{"compound": "BP (boron phosphide)", "space_group": "P63/mmc, #194", "system": "free-standing 2D crystal, 3 layers", "method": "vdW-DF-C09", "electron affinity [eV]": 5.30}